DFT results

With MACE-MPA-0 (machine-learned potential), we obtain for BiSn2AgNi3 (Cm) a G_VRH of 29.98 GPa, a VRH-averaged elastic modulus E of 80.58 GPa, a ν_VRH of 0.344, a longitudinal sound speed in the polycrystalline material of 3.664 km/s, a transverse wave speed c_T in a polycrystalline solid of 1.786 km/s and a Debye temperature Θ_D from the average sound velocity of 226.1 K.
Calculations on SnAuSr2 (Amm2) with HSEsol yield a transverse wave speed c_T in a polycrystalline solid of 1.680 km/s and a Debye temperature Θ_D from the average sound velocity of 175.4 K.